Calculated properties

HSE06+D3(BJ) run on Sb8Te3 (C2/m) finished: near-Fermi-level density of states (DOS, window half-width ≈ 0.4 eV) = 0.117 states/eV per atom